First-principles data

HSE06 ΔSCF on r2SCAN+rVV10 geometries predicts that a surface Ti atom (bonded to 5 O, and to Cl of the adsorbate; 1.3 Å below the adsorbate-free surface's top heavy atom; one of 2 alike) beside the adsorbed product of the step Si2Cl6 → SiCl3* + SiCl3* (SiCl3 = trichlorosilyl) on bare rutile-phase TiO2 (110) substrate (adsorbed at an areal density of 0.87/nm²) (remark: its lab check passed, but had no case like this; the product may have lower forms; less sure, as electrons probably drifted into a level that the hole pulls down; less sure for a transition metal in a compound) has a Ti 2p3/2 chemical shift referenced to the substrate's own Ti 2p3/2 line of -0.15 eV.
r2SCAN meta-GGA predicts that an O atom (bonded to 1 In, 1 Ga and 1 Zn; to 1 In, 1 Ga and 2 Zn without the defect; 3.20 Å from the defect) at an O vacancy with one H 3.7 Å away (charge -1; as H on metal; the missing O was bonded to 1 In, 1 Ga and 2 Zn; the metals nearest to the vacant site are Zn at 1.6 Å, In at 2.0 Å, In at 2.2 Å, Zn at 2.3 Å and Ga at 3.0 Å) in a-InGaZnO (In:Ga:Zn = 4:2:3) (remark: not checked against measurements; a learned potential made the glass; it may ionize in a larger cell; metals trap two of the electrons, and in HSE06 such forms are almost never as stable as charge +1; without the cell's charged background, about 0.2 eV higher per unit of positive charge; with the core hole its sign may differ) has an O 1s BE shift (initial state only) vs. mean O BE of the defect-free film of -0.51 eV and an initial-state O 1s core-level shift (CLS) from the same atom's binding energy in the pristine structure of -0.40 eV.
HSE06 hybrid DFT predicts that a Ca substitutional on Be in wurtzite beryllium oxide (each chemical potential set to the energy per atom of the pure element) (remark: not checked against measurements) has a formation energy (EF = Eg/2) of 3.42 eV, a favoured charge state with the Fermi energy at the middle of the band gap of 0.00 e, a formation energy (charge +1, Fermi level at VBM) of 3.21 eV, a formation energy (charge 0, Fermi level at VBM) of 3.42 eV and a formation energy (charge -2, Fermi level at VBM) of 21.19 eV.
PBEsol on HSE06 geometries predicts that an As substitutional on N adjacent to a Ca substitutional on Ga in GaN (gallium nitride) (charge +2, spin 1/2, about C1 symmetry, nucleus: Ga with 3 N at 1.88 to 1.89 Å, 2.79 Å from the atom with the most spin) has a CQ(⁶⁹Ga) of 84.3 MHz and a net spin within the atom's Voronoi cell of 0.026 electrons.
PBEsol + harmonic transition-state theory on rescaled r2SCAN geometries and vibrations predicts that interstitial Ar diffusion in Ru (ruthenium) (P6_3/mmc) (fast-diffusion direction, parallel to the (001) plane) (remark: not checked against measurements; the small cell strains the interstitial, raising its energy; the small cell strains the saddle, raising its energy; most of the impurity would be trapped at vacancies, so a measured diffusivity would be lower) has a common logarithm of the diffusion constant in m² s⁻¹ at 100 °C of -18.6, a common logarithm of the diffusion constant in m² s⁻¹ at 400 °C of -13.2, a common logarithm of the diffusion constant in m² s⁻¹ at 800 °C of -10.7, a diffusion Ea (local Arrhenius slope, 400 °C) of 0.90 eV and a log10 D0 (D0 in m²/s, T = 400 °C) of -6.4.
rev-vdW-DF2 predicts that an ordered monolayer of the phosphonic acid C6H2F5O3P (R-PO(OH)2 → RPO3H* + ½ H2, R = pentafluorophenyl) on bare (110)-oriented tantalum surface (areal density 4.35 nm⁻², 2-molecule supercell) (remark: this kind of calculation missed its lab check; such tilts were far too large) has an average inclination of the tails to the substrate normal of 2 deg.
one-shot HSE06 on r2SCAN+rVV10 orbitals and geometries gives an unsupported 6-cation-layer Hf0.5Zr0.5O2 (010) slab cleaved from the antipolar Pbca phase (orientation given in the axes of a 10.0 × 5.2 × 5.1 Å cell, Hf planes alternating with Zr planes, 2 HF per surface, in-plane cell area 51 Å²) (remark: this method missed its lab check; sensitive to the arrangement of H; the k-mesh can miss a band edge) a bulk-referenced ionization potential on the side with the higher vacuum level of 8.59 eV and an IE from the bulk valence band edge (lower-E_vac face) of 8.51 eV.
ωB97M-V/SMD//B3LYP-D4 predicts that Ga-As bond breaking by H2O in the water-solvated GaCl2(H2O)-AsH2 cluster model of GaAs (hydrolysis in pure water, 3 additional explicit water molecules) (remark: this method missed its lab check; includes the metal's uptake of water; the metal may hold too few waters) has a TS2 electronic energy (Ga-As bond breaks, vs. free reactants) of -14.2 kJ mol⁻¹.